Computed values

When CoO in P6_3/mmc, No. 194 is calculated with r2SCAN+U, the calculated electronic band gap is 2.67 eV.